Compound & Functional & Result \\
\hline
Ga$_{2}$Se$_{3}$(010)/GaAs(110) & r2SCAN+rVV10 & work of separation per unit area 1.20 J/m2; minimum atom–atom distance between film and substrate 2.42 Å; dipole-induced potential shift at the interface -0.304 eV \\
CuTe(001)/bcc W(100) & r2SCAN+rVV10 & work of separation per unit area 2.29 J/m2; minimum atom–atom distance between film and substrate 2.76 Å; CPD 0.381 eV \\
Ba$_{2}$ZnN$_{2}$(101)/SnO$_{2}$(110) & r2SCAN+rVV10 & work of separation per unit area 1.09 J/m2; minimum atom–atom distance between film and substrate 2.51 Å; dipole-induced potential shift at the interface -4.24 eV \\
Cmcm TlI(010) on P42/nmc ZrO2(100) & r2SCAN+rVV10 & work of separation per unit area 0.654 J/m2; minimum atom–atom distance between film and substrate 2.74 Å; dipole-induced potential shift at the interface 0.263 eV \\
TaS$_{2}$(0001)/Ru(0001) & r2SCAN+rVV10 & work of separation per unit area 2.30 J/m2; minimum atom–atom distance between film and substrate 2.34 Å; CPD 0.923 eV \\
Ga$_{4}$GeO$_{8}$(20$\bar{1}$)/Ca$_{5}$P$_{3}$O$_{12}$F(0001) & r2SCAN+rVV10 & work of separation per unit area 0.760 J/m2; minimum atom–atom distance between film and substrate 1.94 Å; dipole-induced potential shift at the interface 1.66 eV \\
CsPbCl$_{3}$(100)/BaMgF$_{4}$(010), coincidence cell 2 & r2SCAN+rVV10 & work of separation per unit area 0.467 J/m2; minimum atom–atom distance between film and substrate 2.56 Å; dipole-induced potential shift at the interface -0.401 eV \\
Cu$_{2}$GeS$_{3}$(010)/LiC(011) & r2SCAN+rVV10 & work of separation per unit area 0.907 J/m2; minimum atom–atom distance between film and substrate 1.92 Å; dipole-induced potential shift at the interface 2.62 eV \\